A nearest-neighbor Ge_Al–La_Al pair in alpha-alumina (charge +2, spin 1/2, about C1 symmetry, nucleus: Al with 6 O at 1.78 to 2.24 Å, 2.24 Å from the atom with the most spin) was studied in DD-PBE0 on HSE06 geometries, where its ²⁷Al C_Q equals -8.34 MHz and its net unpaired spin inside the atomic Voronoi polyhedron equals -0.007 electrons.